According to MS2, Nb substituting for Al (site 3 of 3) in Al4CO4 (Cmc21) (12.5% Nb) has a M_tot per cell of 2 Bohr magnetons.

According to r²SCAN+D3(BJ)+SOC, a neutral He interstitial in LaRu2In2B (P4/mmm) (24-atom cell) has a density of states within about 0.4 eV of the Fermi energy of 0.400 states/eV per atom.

According to DFT (PBEsol), S substituting for C (S_C) (site 1 of 2) in 4H-silicon carbide (1/16 substitution) has a substitution energy E_sub of 2.4 eV.

According to PET-OMAD-S (machine-learned potential), a neutral vacant Ag site (Va_Ag) (next to 2 Ag, 2 Au and 8 Pd) in Ag1 Au2 Pd4 (P1) (28-atom supercell, elemental reference states) has a defect formation enthalpy ΔHf of 1.5 eV.

According to DFT (PBEsol), a neutral Ni antisite on the Cu site (Ni_Cu) in Cu1 La1 Ni1 Y1 (Amm2) (24-atom simulation cell) has a density of states within about 0.4 eV of the Fermi energy of 0.849 states/eV per atom.

According to HISS+SOC, the (0001) surface of RbMo3Se3 (P63/m) (8.9 Å film) has a computed Eg (direct) of 0.666 eV.

According to DFT (PBEsol), Mo substituting for Al (Mo_Al) (12-fold site) in epsilon-Fe5Al8 (1/16 substitution) has a unit-cell edge length a of 8.750 Å, an avg. dopant–NN distance (12 neighbors) of 2.625 Å and a ΔV_atom/V_atom of 0.847 %.

According to DFT-LDA, Ba1 S4 Se2 Ta2 (Cm) (remark: doubtful: it includes the strain energy of another functional's geometry) has a formation energy from the elements of -1.1 eV/atom.